Computed values

| formula | theory | threshold displacement energy [eV] | threshold electron energy Eth for atomic displacement [keV] | Frenkel defect energy [eV] | activation energy Ea for return to the lattice site [eV] |
|---|---|---|---|---|---|
| Cd knocked out of GaAs at −2.5% strain | VASP (LDA) | 9.10 | 348 | 3.38 | 0.470 |